Calculated properties

YbAsO4 (space group I41/amd), +3% uniaxial strain along [001] / DFT (PBEsol) (remark: 4f levels left out) / energy relative to the unstrained cell 9.037 meV/atom / uniaxial stress, positive in tension 7.563 GPa